Computed values

intermetallic Ta4VCrFe2 [P4/mmm] | r²SCAN | magnetic moment: 0.26 μB per atom
intermetallic MnNi3Sn8 [P422] | GGA-PBEsol | magnetic moment: 0.20 μB per atom